Crystal; Space group; Case; Functional; Remark; Result
ordered Ge0.875Si0.125; No. 8; sheared by +2.25% between the [100] and [010] axes; r2SCAN meta-GGA; -; "energy relative to the unstrained cell 1.702 meV/atom; shear stress 1.080 GPa"
GaB2P3; No. 156; biaxially strained by -0.8% in the (0001) plane; WC; -; energy relative to the unstrained cell 1.015 meV/atom
ordered Sn0.1Ge0.3Si0.6; No. 44; biaxially strained by +3% in the (100) plane; GFN1-xTB (tight binding); -; "energy relative to the unstrained cell 18.58 meV/atom; mean in-plane stress, positive in tension 4.032 GPa"
ordered K0.5Na0.5BaBr3; No. 146; biaxially strained by -1.5% in the (0001) plane; r2SCAN+SOC; -; "energy relative to the unstrained cell 1.179 meV/atom; mean in-plane stress, positive in tension -0.317 GPa"
Na2PbSnCl6; No. 146; -1% [0001] uniaxial strain; GGA-PBEsol; -; "energy relative to the unstrained cell 0.112 meV/atom; uniaxial stress, positive in tension -0.127 GPa"
K3AlP2; Ibam; +2.4% biaxial strain in the (001) plane; r2SCAN meta-GGA; -; "energy relative to the unstrained cell 4.637 meV/atom; mean in-plane stress, positive in tension 1.028 GPa"
TaMo5; No. 65; +2% (001) biaxial strain, out-of-plane dimension fixed; PET-OMAD-S (machine-learned potential); -; "energy relative to the unstrained cell 20.39 meV/atom; mean in-plane stress, positive in tension 10.00 GPa"
ordered In0.75Al0.25As0.5Sb0.5; No. 35; -1% [010] uniaxial strain; BEEF-vdW; -; "energy relative to the unstrained cell 0.654 meV/atom; uniaxial stress, positive in tension -0.621 GPa"
KTe; No. 55; biaxially strained by -2.4% in the (001) plane; r2SCAN+D3(BJ); -; "energy relative to the unstrained cell 4.849 meV/atom; mean in-plane stress, positive in tension -0.971 GPa"
K2HgSiSe4; I-42m; -1.2% uniaxial strain along [001]; vdW-DF2; -; "energy relative to the unstrained cell 0.808 meV/atom; uniaxial stress, positive in tension -0.695 GPa"
CSi3; No. 187; biaxially strained by +2.25% in the (0001) plane; PET-OMat-S (machine-learned potential); -; "energy relative to the unstrained cell 5.457 meV/atom; mean in-plane stress, positive in tension 3.151 GPa"
MgIn2SnAs4; No. 121; biaxially strained by +1% in the (001) plane; DFT-LDA; -; "energy relative to the unstrained cell 1.105 meV/atom; mean in-plane stress, positive in tension 0.672 GPa"
RuGa2; No. 70; +2% (100) biaxial strain, out-of-plane dimension fixed; r2SCAN-L; -; "energy relative to the unstrained cell 10.67 meV/atom; mean in-plane stress, positive in tension 7.051 GPa"
α-GeSe; No. 62; +1% [010] uniaxial strain, lateral dimensions fixed; rVV10; -; "energy relative to the unstrained cell 0.613 meV/atom; uniaxial stress, positive in tension 0.773 GPa"
Ca6PtAg; No. 38; +1.5% [010] uniaxial strain; PET-OMAD-S (machine-learned potential); -; "energy relative to the unstrained cell 0.539 meV/atom; uniaxial stress, positive in tension 0.382 GPa"
Sc2InGaN4; P3m1; +1.6% uniaxial strain along [0001], other dimensions held; MACE-MPA-0+D3(BJ) (machine-learned potential); -; "energy relative to the unstrained cell 1.849 meV/atom; uniaxial stress, positive in tension 2.636 GPa"
In2Ga3P4Sb; R3m; +0.8% biaxial strain in the (0001) plane; PET-MAD-S 1.6 (machine-learned potential); -; "energy relative to the unstrained cell 1.252 meV/atom; mean in-plane stress, positive in tension 1.052 GPa"
Pb2SeTe; P4/nmm; +2.4% biaxial strain in the (001) plane; SOGGA; doubtful; energy relative to the unstrained cell 14.37 meV/atom
SrPt2Hg3; No. 191; sheared by +1.12% between the [0001] and [11-20] axes; MACE-MPA-0 (machine-learned potential); -; "energy relative to the unstrained cell 0.274 meV/atom; shear stress 0.334 GPa"
Zr3TaC2N2; No. 166; biaxially strained by -1.5% in the (0001) plane; PET-OMat-S (machine-learned potential); -; "energy relative to the unstrained cell 7.882 meV/atom; mean in-plane stress, positive in tension -7.090 GPa"
Hf6PtAl2; No. 189; biaxially strained by -2% in the (11-20) plane; SevenNet-0 (machine-learned potential); -; "energy relative to the unstrained cell 3.928 meV/atom; mean in-plane stress, positive in tension -1.649 GPa"
MgZn5Te6; No. 156; biaxially strained by -0.8% in the (10-10) plane; GGA-PBEsol; -; "energy relative to the unstrained cell 0.995 meV/atom; mean in-plane stress, positive in tension -0.699 GPa"
SrHOI; No. 186; biaxially strained by -3% in the (0001) plane; r2SCAN meta-GGA; -; "energy relative to the unstrained cell 10.92 meV/atom; mean in-plane stress, positive in tension -2.677 GPa"
ordered Mg0.5Hg0.5Te; No. 115; biaxially strained by +1% in the (001) plane; r2SCAN meta-GGA; -; "energy relative to the unstrained cell 0.819 meV/atom; mean in-plane stress, positive in tension 0.374 GPa"
theta-Al2O3; -; -1.5% [010] uniaxial strain; GGA-PBEsol; -; "energy relative to the unstrained cell 2.345 meV/atom; uniaxial stress, positive in tension -5.377 GPa"
HfSiO4; I41/amd; +3% biaxial strain in the (001) plane; optB88-vdW; -; "energy relative to the unstrained cell 22.02 meV/atom; mean in-plane stress, positive in tension 10.41 GPa"
ordered AlP0.25As0.75; No. 25; -4.5% [001] uniaxial strain; PET-MAD-S 1.6 (machine-learned potential); -; "energy relative to the unstrained cell 10.15 meV/atom; uniaxial stress, positive in tension -3.099 GPa"
SnGe; P63mc; +0.5% uniaxial strain along [0001]; GFN1-xTB (tight binding); -; "energy relative to the unstrained cell 0.225 meV/atom; uniaxial stress, positive in tension 0.439 GPa"
Ga2Sb; No. 194; +2.4% [0001] uniaxial strain; GGA-PBEsol; doubtful; energy relative to the unstrained cell 2.764 meV/atom
L10 CoPt; No. 123; +2% [001] uniaxial strain; SevenNet-l3i5 (machine-learned potential); -; "energy relative to the unstrained cell 2.901 meV/atom; uniaxial stress, positive in tension 3.512 GPa"
ordered GaP0.25As0.5Sb0.25; No. 82; -3% [110] uniaxial strain, lateral dimensions fixed; r2SCAN meta-GGA; -; "energy relative to the unstrained cell 9.649 meV/atom; uniaxial stress, positive in tension -4.512 GPa"
zinc blende AlAs; -; biaxially strained by +1% in the (111) plane; MACE-MPA-0+D3(BJ) (machine-learned potential); -; "energy relative to the unstrained cell 2.416 meV/atom; mean in-plane stress, positive in tension 1.686 GPa"